O in hcp Ru at the symmetric tilt grain boundary with boundary plane (11-21) and rotation axis [1-100], one solute atom per 0.84 nm² by r2SCAN meta-GGA (remark: this method missed its lab check) -> segregation energy from an interstitial site in bulk Ru (negative if bound) (most stable site) -0.60 eV